Calculated properties

HSE06 gives Sn substituting for B (site 1 of 2) in Ga3B4P7 (I-4m2) (25% Sn) a calculated widest gap near the Fermi level of 0.584 eV and a calculated gap between filled and empty levels of 0.000 eV. HSE12s gives the (010) face of Y5HfN6 (C2/m, No. 12) (film thickness 5.1 Å) a work function of 2.23 eV. r²SCAN+SOC predicts that a neutral Pd vacancy (site 1 of 3) in Ca2Pd3AuSi4 (P-4m2) (40-atom cell, from the pure elements) has a formation energy of 2.17 eV. PBEsol predicts that Ru substituting for Co (site 2 of 9) in Co9Ag7 (P3m1) (3.7% Ru) has a lattice constant a of 2.660 Å, a lattice constant c of 34.82 Å, a mean distance from the doped site to its 12 nearest neighbours of 2.715 Å and a change in volume per atom of 0.182 %. vdW-DF3-opt2 predicts that the (10-11) face of AlB2-type ScB2 (film thickness 17.1 Å) has a density of states within about 0.2 eV of the Fermi level of 0.323 states/eV per atom. r2SCAN predicts that ordered YSb2O4Br0.5Cl0.5 (I4/mmm, No. 139) has a hole mass (harmonic mean over directions) of 0.757 m_e, a shear modulus (Hill average) of 47.11 GPa, a Young's modulus (Hill average) of 118.8 GPa, an elastic constant C11 of 255.7 GPa, an elastic constant C12 of 42.18 GPa and an elastic constant C13 of 34.95 GPa. r2SCAN gives neutral antisite Cu on the Zn sublattice (CuZn) in Cu7Zn (Fm-3m, No. 225) (32 atoms per supercell) a mean outward shift of the defect site's first shell of neighbours of -0.013 Å and a largest shift of a host atom of 0.013 Å. r2SCAN gives the (010) face of MgTi4N5 (Immm, No. 71) (film thickness 4.2 Å) a density of states within about 0.2 eV of the Fermi level of 0.299 states/eV per atom. N12 gives Ga replacing As (GaAs) in Pd4Cu3As (I4/mmm, No. 139) (on 1 of 4 sublattice sites) a density of states within about 0.4 eV of the Fermi level of 0.367 states/eV per atom. PBEsol predicts that neutral antisite W on the Li sublattice (WLi) in LiNbWO6 (P-42_1m, No. 113) (36-atom host supercell, chemical potentials taken from the elemental phases) has a formation energy of 3.02 eV. MACE-MPA-0 (machine-learned potential) gives Al2In4N5As (Cm) a bulk modulus of 119 GPa. r2SCAN gives the (11-20) face of MnNiF6 (R-3, No. 148) (film thickness 7.4 Å) a surface energy of 1.16 J/m2. r2SCAN predicts that C replacing N (CN) (site 3 of 7) in Y3Sc4N7 (Imm2, No. 44) (on 1 of 14 sublattice sites) has a substitution energy of 3.97 eV. r2SCAN gives Pb substituting for P (site 2 of 2) in CdP2 (Pna21) (1 in 16) a substitution energy of 1.74 eV. TM predicts that Na2MgZrSe4 (P2/m) has a volume of 22.5 Å³/atom. vdW-DF2 gives Pb replacing vanadium (Pb_V) (14-fold site) in ordered Ta1.5Nb0.5V3Si3 (Amm2, No. 38) (doped with 8.33% lead) a density of states within about 0.4 eV of the Fermi level of 0.807 states/eV per atom.